When TiVGe2Si2 (space group C2, No. 5) (+2.4% shear, axes [010] and [100]) is calculated with LDA, the density of electronic states g(E) within roughly 0.2 eV on either side of the Fermi level is 0.362 states/eV per atom.
We ran PBE on Ru4Co (space group R-3m, No. 166) (-2.4% (0001) biaxial strain) and found that its density of electronic states g(E) within roughly 0.2 eV on either side of the Fermi level is 1.222 states/eV per atom, its spin polarization around the Fermi energy is -5.29 %, its maximum site-projected spin moment is 1.327 μ_B, its total energy per atom referenced to zero strain is 34.14 meV atom⁻¹ and its average in-plane stress (tensile positive) is -18.06 GPa.
We ran TPSS on α-Sn (space group Fd-3m) (remark: doubtful) and found that its density of electronic states g(E) within roughly 0.2 eV on either side of the Fermi level is 0.053 states/eV per atom.
We ran LDA on AuNiPdGe (space group P3m1, No. 156) (using the AuNiPdSn cell parameters) (remark: doubtful) and found that its density of electronic states g(E) within roughly 0.2 eV on either side of the Fermi level is 0.535 states/eV per atom and its mean Fermi velocity ⟨vF⟩ is 4.047 10⁵ m/s.
When K2NF (space group P-6m2, No. 187) (at a pressure of 5 GPa) is calculated with WC, the density of electronic states g(E) within roughly 0.2 eV on either side of the Fermi level is 0.648 states/eV per atom.
We ran PBE on Zr6CN3 (space group R3) (-3% biaxial strain in the (0001) plane) and found that its density of electronic states g(E) within roughly 0.2 eV on either side of the Fermi level is 0.620 states/eV per atom, its total energy per atom referenced to zero strain is 33.81 meV atom⁻¹ and its average in-plane stress (tensile positive) is -12.53 GPa.
We ran RPBE on HfZrNi2Si4 (space group Pm, No. 6) (+3% (001) biaxial strain) and found that its density of electronic states g(E) within roughly 0.2 eV on either side of the Fermi level is 0.340 states/eV per atom.
When IrCu7 (space group P4/mmm, No. 123) is calculated with PBEsol, the density of electronic states g(E) within roughly 0.2 eV on either side of the Fermi level is 0.466 states/eV per atom.
We ran PBE on W2Mo3 (space group C2/m, No. 12) and found that its density of electronic states g(E) within roughly 0.2 eV on either side of the Fermi level is 0.543 states/eV per atom.
When PtCuAsS2 (space group Cmc21) (+1.2% uniaxial strain along [010]) is calculated with optB88-vdW (remark: doubtful), the density of electronic states g(E) within roughly 0.2 eV on either side of the Fermi level is 0.095 states/eV per atom.
When Ni2In3 (space group P-3m1, No. 164) (+1% (11-20) biaxial strain) is calculated with optB86b-vdW, the density of electronic states g(E) within roughly 0.2 eV on either side of the Fermi level is 0.331 states/eV per atom.
When Pb2CuWO6 (space group I4/m, No. 87) (uniaxial [001] strain of +2%) is calculated with PBEsol, the density of electronic states g(E) within roughly 0.2 eV on either side of the Fermi level is 0.127 states/eV per atom, the spin polarization around the Fermi energy is 45.62 %, the maximum site-projected spin moment is 0.448 μ_B, the total energy per atom referenced to zero strain is 1.306 meV atom⁻¹ and the uniaxial stress (tension positive) is 1.770 GPa.
We ran PBEsol on Sn2CGe (space group Pmn2_1, No. 31) (at a pressure of 1 GPa) and found that its density of electronic states g(E) within roughly 0.2 eV on either side of the Fermi level is 0.092 states/eV per atom.
We ran rSCAN on ZrMoSiGe (space group Pmmm, No. 47) (at a pressure of 6 GPa) and found that its density of electronic states g(E) within roughly 0.2 eV on either side of the Fermi level is 0.506 states/eV per atom and its mean Fermi velocity ⟨vF⟩ is 5.873 10⁵ m/s.
When H2TaNbSe6 (space group R3, No. 146) is calculated with PBE, the density of electronic states g(E) within roughly 0.2 eV on either side of the Fermi level is 0.301 states/eV per atom.
When LaRhGe3 (space group I4mm, No. 107) (+2.4% (110) biaxial strain) is calculated with PBEsol, the density of electronic states g(E) within roughly 0.2 eV on either side of the Fermi level is 0.316 states/eV per atom, the total energy per atom referenced to zero strain is 12.57 meV atom⁻¹ and the average in-plane stress (tensile positive) is 4.208 GPa.